At the HSE06 level, the point defect F_{Se} in ordered SiSe1.5S0.5 in Cm, No. 8 (2a site at (0.12, 0, 0.35)) shows a transition level ε(+/0) measured from the VBM of 1.12 eV, a donor ionization energy (+/0) of 1.78 eV, an acceptor ionization energy (0/−) of 2.03 eV and a transition level ε(0/−) measured down from the CBM of 0.86 eV.
According to r2SCAN with HSE06 band edges, Mn on Na's site in KNaS in Pnma (remark: further charges may be stable) has a transition level ε(+/0) measured from the VBM of 3.58 eV and a donor ionization energy (+/0) of 0.04 eV.
At the HSE06 level, the point defect Al_{Mg} in SrMgSbF in P4/nmm, No. 129 shows a transition level ε(+/0) measured from the VBM of 1.67 eV and a donor ionization energy (+/0) of 0.02 eV.
According to HSE06, the point defect Al_{Mg} in cubic Mg3As2 in Ia-3, No. 206 has a transition level ε(+/0) measured from the VBM of 2.02 eV and a donor ionization energy (+/0) of 0.03 eV.
According to r2SCAN+rVV10 with HSE06 band edges, the point defect Mg_{In} in ordered In0.75Al0.25As in P-43m, No. 215 has an acceptor ionization energy (0/−) of 0.04 eV and a transition level ε(0/−) measured down from the CBM of 0.99 eV.
At the r2SCAN with HSE06 band edges level, the point defect Cd_{i} in ordered Cd0.5Zn0.5O in Pna2_1, No. 33 (remark: further charges may be stable) shows a transition level ε(2+/+) measured from the VBM of 1.53 eV, a transition level ε(2+/+) measured down from the CBM of 0.07 eV, a transition level ε(+/0) measured from the VBM of 1.58 eV and a donor ionization energy (+/0) of 0.02 eV.
According to r2SCAN with HSE06 band edges, Sb on La's site in LaSbO4 in P21/c (remark: further charges may be stable) has a transition level ε(2+/0) measured from the VBM of 2.14 eV and a transition level ε(2+/0) measured down from the CBM of 2.82 eV.
According to DD-RSH-CAM, the point defect F_{Se} in WSeS in P-6m2, No. 187 (remark: further charges may be stable) has a transition level ε(+/0) measured from the VBM of 1.02 eV and a donor ionization energy (+/0) of 0.23 eV.
According to HSE06, the point defect V_{Al} in ordered In0.5Al0.5N in Pna2_1, No. 33 (remark: further charges may be stable) has a transition level ε(−/2−) measured from the VBM of 2.17 eV, a transition level ε(−/2−) measured down from the CBM of 0.61 eV, a transition level ε(2−/3−) measured from the VBM of 2.67 eV and a transition level ε(2−/3−) measured down from the CBM of 0.11 eV.
At the r2SCAN with HSE06 band edges level, the point defect Zn_{S} in ZnS in P3m1, No. 156 (Wyck. 1b, frac. coords. 1/3 2/3 0.84) shows a transition level ε(2+/+) measured from the VBM of 1.70 eV, a transition level ε(2+/+) measured down from the CBM of 1.68 eV, a transition level ε(+/0) measured from the VBM of 1.91 eV, a donor ionization energy (+/0) of 1.47 eV, an acceptor ionization energy (0/−) of 2.83 eV and a transition level ε(0/−) measured down from the CBM of 0.56 eV.
According to r2SCAN with HSE06 band edges, the point defect H_{i} in HgZn2S3 in Fdd2, No. 43 (remark: further charges may be stable) has a transition level ε(+/−) measured from the VBM of 2.06 eV and a transition level ε(+/−) measured down from the CBM of 0.04 eV.
According to HSE06, the point defect Cl_{O} in LaTa3O9 in C2/m, No. 12 (on the 4i (0.32, 0, 0.0) site) has a transition level ε(+/0) measured from the VBM of 3.79 eV and a donor ionization energy (+/0) of 0.00 eV.
At the HSE06 level, O on As's site in Al8SbAs7 in F-43m (site 24g at 0.5 0.25 0.25) (remark: further charges may be stable) shows a transition level ε(+/−) measured from the VBM of 0.98 eV and a transition level ε(+/−) measured down from the CBM of 0.72 eV.
According to r2SCAN with HSE06 band edges, Sn on In's site in In4Sn3O12 in P1 (site 1a at 0.53 0.29 0.18) (remark: further charges may be stable; Its formation energy is below zero at every Fermi level, so either the crystal takes up this defect in bulk, or a competing phase that would limit it isn't listed) has a transition level ε(+/0) measured from the VBM of 2.74 eV and a donor ionization energy (+/0) of 0.01 eV.
According to DD-RSH-CAM, the point defect V_{F} in LiCaTmF6 in P4_2nm, No. 102 (4c position, (x, y, z) = (0.2, 0.2, 0.51)) (remark: further charges may be stable; 4f levels left out) has a transition level ε(+/0) measured from the VBM of 10.77 eV, a donor ionization energy (+/0) of 2.83 eV, an acceptor ionization energy (0/−) of 11.66 eV and a transition level ε(0/−) measured down from the CBM of 1.94 eV.
According to HSE06, the point defect Li_{Mg} in Mg2HgS3 in Fdd2, No. 43 (Wyckoff 16b, (x, y, z) = (0.0, 0.17, 0.5)) has a transition level ε(+/−) measured from the VBM of 0.70 eV and a transition level ε(+/−) measured down from the CBM of 2.05 eV.